## La3ScAl5Ga6 (F222)
SG4 results
calculated band gap: 0.00 eV

## Ir2Si (P-62m)
HSE06 results
calculated band gap: 0.00 eV